Computed values

Q: What does rev-vdW-DF2//r2SCAN+rVV10 give for the reaction [C4H7O2]* + Ru(tmm)(CO)3 → [C4H7O2]Ru(tmm)(CO)2* + CO (Ru(tmm)(CO)3 = tricarbonyl(trimethylenemethane)ruthenium) at a full inhibitor layer of butanoic acid (bound by nPrCOOH → C4H7O2* + ½ H2; 6.3 per nm²) on Ru (0001), bare (1.57 nm² cell) (remark: not checked against measurements; from a constrained structure, not a true saddle)?
A: The transition-state energy referenced to the reactants at infinite separation is 5.46 eV and the Ea from the adsorbed state is 5.76 eV.

Q: What does HSE06-D3(BJ)//r2SCAN+rVV10 give for the reaction [C6H5N]H* + HfCl4 → [C6H5N]HfCl3* + HCl at a full inhibitor layer of aniline (bound by aniline → C6H6N* + H*; 1.7 per nm²), less one molecule per cell, on bare noncrystalline HfO2 (1.19 nm² cell) (remark: not checked against measurements; from a constrained structure, not a true saddle; one patch of a glass that a learned potential made; the reference layer relaxed to a lower form; the true top may be higher)?
A: The transition-state energy referenced to the reactants at infinite separation is -1.34 eV and the Ea from the adsorbed state is 1.96 eV.

Task: estimate the r2SCAN+rVV10 result for the reaction [C11H26NSi]* + Hf(NMe2)4 → NMe2* + [C11H26NSi]Hf(NMe2)3* (Hf(NMe2)4 = tetrakis(dimethylamido)hafnium) at a full inhibitor layer of (dimethylamino)dimethyl(octyl)silane (bound by SiMe2(nOct)(NMe2) → SiC11H26N* + CH3*; 1.3 per nm²) on W (110), bare (1.48 nm² cell) (remark: not checked against measurements; from a constrained structure, not a true saddle).
Answer: transition-state energy referenced to the reactants at infinite separation 1.91 eV and Ea from the adsorbed state 2.67 eV

Q: What does optB88-vdW//r2SCAN+rVV10 give for the reaction [C11H19O2]* + Mo(CO)6 → [C11H19O2]Mo(CO)5* + CO at a full inhibitor layer of 2,2,6,6-tetramethyl-3,5-heptanedione (enol) (bound by Hthd → C11H19O2* + ½ H2; 1.7 per nm²) on clean TiN(100) (1.78 nm² cell) (remark: not checked against measurements; from a constrained structure, not a true saddle)?
A: The transition-state energy referenced to the reactants at infinite separation is 1.80 eV.

Q: What does optB88-vdW//r2SCAN+rVV10 give for the reaction Ru(chd)(CO)3 → Ru(chd)(CO)2* + CO* (Ru(chd)(CO)3 = tricarbonyl(1,3-cyclohexadiene)ruthenium) at a full inhibitor layer of pyridine (bound by pyridine → C5H4N* + ½ H2; 4.7 per nm²), less one molecule per cell, on Cu (111), bare (1.48 nm² cell) (remark: not checked against measurements; an unconfirmed saddle; the inhibitors move aside, over an unknown barrier)?
A: The transition-state energy referenced to the reactants at infinite separation is 1.11 eV, the Ea from the adsorbed state is 1.96 eV and the change in transition-state energy on inhibition, inhibited minus uninhibited, most favourable site on each surface is 1.59 eV.

Task: estimate the optB88-vdW//r2SCAN+rVV10 result for the reaction O-H* + Ru(tmm)(CO)3 → O-Ru(CO)3(tmm·H)* (Ru(tmm)(CO)3 = tricarbonyl(trimethylenemethane)ruthenium) at a full inhibitor layer of octylphosphonic acid (bound by OctPO3H2 + OH* → PC8H18O3* + H2O; 4.1 per nm²), less one molecule per cell, on a-SiO2 (4.1 OH/nm²) (1.45 nm² cell) (remark: not checked against measurements; an unconfirmed saddle; one patch of a glass that a learned potential made; the reference layer relaxed to a lower form; the slab has a lower form).
Answer: transition-state energy referenced to the reactants at infinite separation 1.33 eV, Ea from the adsorbed state 2.09 eV and change in transition-state energy on inhibition, inhibited minus uninhibited, most favourable site on each surface 1.43 eV

Task: estimate the r2SCAN+rVV10 result for the reaction O-H* + MoO2(acac)2 → O-MoO(OH)(acac)2* (MoO2(acac)2 = bis(acetylacetonato)dioxomolybdenum) on m-ZrO2(-111) hydroxylated with 4.5 bridging OH nm⁻² (1.33 nm² cell) (remark: this method missed its lab check on barriers; crowded by its periodic images).
Answer: transition-state energy referenced to the reactants at infinite separation -0.69 eV